Calculated properties

Q: What does optB88-vdW on rev-vdW-DF2 geometries give for an ordered monolayer of the carboxylic acid C9H18O2 (R-COOH → RCOO* + ½ H2, R = octyl) on bare Ir(111) (remark: this kind of calculation missed its lab check)?
A: The optimal packing density among 3.93, 4.49 and 5.24 (lowest energy per molecule) is 3.93 molecules/nm².